| crystal | symmetry | theory | result |
|---|---|---|---|
| Zn2Mg2La | I4/mmm | GGA-PBEsol | atomic volume 22.3 Å³ per atom |
| SnInO3F | Amm2 | r²SCAN+rVV10 with independent particles and HSE06's gap, at long wavelengths | Δn(ω→0) in the IPA 0.105; zero-frequency IPA refractive index n(0) 1.86 |